First-principles data

r2SCAN predicts that the Va_Pt^{0} defect in Al3Pt2 (P-3m1, #164) (45-atom cell) has a mean density of states in a window of roughly ±0.4 eV centred on E_F of 0.197 states/eV per atom.

HSE12 predicts that the O_i^{0} defect in Co5Ge (Cmmm, #65) (36-atom cell) (remark: doubtful: the cells may be in different spin or electronic states, so their differences needn't come from the stated change) has a mean density of states in a window of roughly ±0.4 eV centred on E_F of 0.199 states/eV per atom, a spin polarization around the Fermi energy of 4.93 %, a total spin magnetic moment of the cell of 54.6 Bohr magnetons and a maximum atom-resolved spin moment of 2.088 Bohr magnetons.

PBEsol predicts that the Sc_Rh^{0} defect in Cu2Rh4Sc2B (I4/mmm, #139) (36-atom cell) has a mean density of states in a window of roughly ±0.4 eV centred on E_F of 0.280 states/eV per atom.

r2SCAN+rVV10 gives the Ag_Co^{0} defect in Cu4AgCo (P4mm, #99) (54-atom cell) a mean density of states in a window of roughly ±0.4 eV centred on E_F of 0.400 states/eV per atom, a spin polarization around the Fermi energy of -27.90 %, a total spin magnetic moment of the cell of 14.17 Bohr magnetons and a maximum atom-resolved spin moment of 1.911 Bohr magnetons.

OFR2 gives Ni6Fe5Mn (P4/mmm, #123) a mean density of states in a window of roughly ±0.4 eV centred on E_F of 0.736 states/eV per atom, a spin polarization around the Fermi energy of -42.67 % and a maximum atom-resolved spin moment of 3.441 Bohr magnetons.

rMS-RPBEl gives the Fe_Ni defect in NiMgSi3 (C2/m, #12) (1 in 10) a mean density of states in a window of roughly ±0.4 eV centred on E_F of 0.266 states/eV per atom.

vdW-DF2 gives Pt12Rh2Ir (I4/m, #87) a mean density of states in a window of roughly ±0.4 eV centred on E_F of 1.778 states/eV per atom and a mixing enthalpy with respect to I4/m RhPt4 and I4/m IrPt4 of -1.347 meV atom⁻¹.

rev-vdW-DF2 gives AgRh2Se4 (I4_1/amd, #141) a mean density of states in a window of roughly ±0.4 eV centred on E_F of 0.503 states/eV per atom.